Calculated properties

tetrahydrofuran adsorbed on α-cristobalite SiO2(101) with 4.9 single silanols per nm², coverage 0.61 per nm², intact
functional: r2SCAN+rVV10
deformation energy of the surface: 0.16 eV
deformation energy of the adsorbate: 0.01 eV
interaction energy of the deformed adsorbate and surface: -0.99 eV
nonlocal dispersion term of the adsorption energy: -0.26 eV